compound	space group	functional	result
TlGeIBr$_2$	Cm	r²SCAN+rVV10	valence-band hole effective mass at an angle of 21° to c 0.088 m_e; m$_h$* perpendicular to that direction 0.17 m_e
PuCs$_2$O$_4$	I4/mmm	r2SCAN meta-GGA	effective hole mass parallel to the ab plane 10 m_e
C$_{19}$H$_{17}$NS$_2$	P$\bar{1}$	r²SCAN+rVV10	effective mass of holes at 17° to the ac-plane normal 3.5 m_e; m$_h$* along [10$\bar{1}$] 25 m_e; hole effective mass at 20° from [101] 30 m_e
Na2ErSbTe4	P2/m	r²SCAN+rVV10	hole mass 10° off the a-axis 0.16 m_e; hole effective mass at 10° from the normal to the ab plane 0.78 m_e; effective mass of holes in the b direction 0.84 m_e
Ca[B(OH)$_4$]$_2$·2H$_2$O	P2/c	r²SCAN+rVV10	valence-band hole effective mass at an angle of 3° to c 2.2 m_e; effective mass of holes in the b direction 6.2 m_e; hole effective mass at 3° from the a* axis 19 m_e
KNa$_3$Se$_2$O$_6$	P$\bar{3}$	r2SCAN meta-GGA	effective hole mass parallel to the ab plane 5.8 m_e; m$_h$* along c 4.4 m_e
hexagonal Ge2Sb2Te5	P-3m1	r²SCAN+rVV10	effective hole mass parallel to the ab plane 0.060 m_e; m$_h$* along c 0.96 m_e
ScSr$_2$LiB$_4$O$_{10}$	P2$_1$/c	r2SCAN meta-GGA	effective mass of holes in the b direction 4.0 m_e
Cs$_2$CaAg$_2$(SCN)$_6$·2H$_2$O	P2$_1$/c	r²SCAN+rVV10	valence-band hole effective mass at an angle of 5° to c 1.4 m_e; hole effective mass at 5° from the a* axis 14 m_e; effective mass of holes in the b direction 30 m_e
Li2SrCeCl8	P2/m	r²SCAN+rVV10	hole mass 12° off the a-axis 6.0 m_e; hole effective mass at 12° from the normal to the ab plane 20 m_e
CdHoNaCl$_6$	P$\bar{3}$1c	r²SCAN+rVV10	effective hole mass parallel to the ab plane 12 m_e; m$_h$* along c 4.6 m_e
Mo$_2$WTe$_2$Se$_4$	P3m1	r²SCAN+rVV10	effective hole mass parallel to the ab plane 0.58 m_e